Computed values

When the first transition state in the aqueous cleavage of the Si-C bond of Si(OH)3-CH2OH (a cluster model of a low-k film, as made or after a plasma) by HF (3 further explicit waters, etchant at 1 mol/L, associative path; at this point: Si-F forms and 3 H transfers) is calculated with ωB97M-V/SMD//B3LYP-D4, the Wiberg bond order between the central Si and the leaving C is 0.74, the IAO charge on the central Si atom is 1.79 e, the partial charge on the leaving carbon from intrinsic atomic orbital analysis is -0.48 e and the Wiberg bond order (WBO) of the forming silicon–fluorine bond is 0.32.
We ran ωB97M-V/SMD//B3LYP-D4 on aqueous Si(OH)3-C≡CH (before any attack on the bond shown by the dash) and found that its Wiberg bond order between the central Si and the leaving C is 0.73, its IAO charge on the central Si atom is 1.88 e, its partial charge on the leaving carbon from intrinsic atomic orbital analysis is -0.52 e, its E(HOMO) is -10.763 eV and its LUMO energy (may be a diffuse state) is 0.729 eV.
When the first transition state in the aqueous cleavage of the Si-C bond of Si(OH)3-CH(SiH3)2 (a cluster model of SiC or SiCO) by HF2⁻ (3 further explicit waters, etchant at 1 mol/L, associative path; at this point: Si-F forms) is calculated with ωB97M-V/SMD//B3LYP-D4, the Wiberg bond order between the central Si and the leaving C is 0.73, the IAO charge on the central Si atom is 1.82 e, the partial charge on the leaving carbon from intrinsic atomic orbital analysis is -1.30 e and the Wiberg bond order (WBO) of the forming silicon–fluorine bond is 0.19.
When the first transition state in the aqueous cleavage of the Si-C bond of Si(OH)3-CH3 (a cluster model of a low-k organosilicate) by NH2O⁻ (3 further explicit waters, etchant at 1 mol/L, associative path; at this point: Si-O forms) is calculated with ωB97M-V/SMD//B3LYP-D4, the Wiberg bond order between the central Si and the leaving C is 0.78, the IAO charge on the central Si atom is 1.79 e, the partial charge on the leaving carbon from intrinsic atomic orbital analysis is -0.93 e and the Wiberg bond order (WBO) of the forming silicon–oxygen bond is 0.22.
We ran ωB97M-V/SMD//B3LYP-D4 on the second transition state in the aqueous cleavage of the Si-C bond of SiF3-CH2SiH3 (a cluster model of SiC or SiCO) by F⁻ (3 further explicit waters, etchant at 1 mol/L, associative path; at this point: Si-O forms) and found that its Wiberg bond order between the central Si and the leaving C is 0.72, its IAO charge on the central Si atom is 1.93 e, its partial charge on the leaving carbon from intrinsic atomic orbital analysis is -1.14 e and its Wiberg bond order (WBO) of the forming silicon–oxygen bond is 0.11.
When the second transition state in the aqueous cleavage of the Si-C bond of Si(OH)3-CH2SiH3 (a cluster model of SiC or SiCO) by F⁻ (3 further explicit waters, etchant at 1 mol/L, associative path; at this point: Si-C breaks and H transfer) is calculated with ωB97M-V/SMD//B3LYP-D4, the Wiberg bond order between the central Si and the leaving C is 0.15, the IAO charge on the central Si atom is 1.94 e and the partial charge on the leaving carbon from intrinsic atomic orbital analysis is -1.23 e.
When the first intermediate for Si-C bond breaking with aqueous HF2⁻ as the etching species (SiCN represented by the Si(NH2)3-CH2SiH3 cluster) (3 further explicit waters, etchant at 1 mol/L, associative path; at this point: adduct) is calculated with ωB97M-V/SMD//B3LYP-D4, the Wiberg bond order between the central Si and the leaving C is 0.74, the IAO charge on the central Si atom is 1.71 e, the partial charge on the leaving carbon from intrinsic atomic orbital analysis is -1.11 e and the Wiberg bond order of the new Si–F bond is 0.47.
When the first transition state in the aqueous cleavage of the Si-C bond of Si(OSiH3)2(OH)-CH3 (a cluster model of a low-k organosilicate) by water (3 further explicit waters, in pure water, associative path; at this point: Si-O forms and 2 H transfers) is calculated with ωB97M-V/SMD//B3LYP-D4, the Wiberg bond order between the central Si and the leaving C is 0.78, the IAO charge on the central Si atom is 1.75 e, the partial charge on the leaving carbon from intrinsic atomic orbital analysis is -0.91 e and the Wiberg bond order (WBO) of the forming silicon–oxygen bond is 0.49.